Simulation summary

When Nb$_{3}$Ti$_{2}$Ge$_{3}$ (P6$_{3}$/mcm) is calculated with DFT-PBE, the calculated band gap is 0.00 eV. We ran DFT-PBE on Ge$_{2}$SbBiS$_{5}$ (P3m1) (remark: doubtful) and found that its directional harmonic mean hole mass ⟨1/m$_{h}$*⟩⁻¹ is 0.322 m₀.